DFT results

DFT-PBEsol gives a thin film exposing the (010) face of CoPt$_{3}$Ni$_{3}$ (film thickness ~7 Å, plane indexed on the ordered lattice, Ru replacing the outermost Pt atoms) a DOS near E$_{F}$ (about ±0.2 eV) of 1.456 states/eV per atom, a spin polarisation near the Fermi level of -49.52 % and a largest on-site spin moment of 1.995 μ_B.